an O vacancy with 2 N in place of 2 O beside it near the interface of amorphous HfO2 on amorphous In2O3, 0.0 Å into the amorphous HfO2 from interface 1 by DFT-r2SCAN (remark: one site in one model; one charge is only metastable; involves a charge at which two N have bonded as N2 or its anion; includes a wider rearrangement of the stack; an unsure charge correction; its depth differs with its charge; the same calculation in HSE06 missed its lab check) → E_t − E_v (+5/+4), a-In2O3 1.52 eV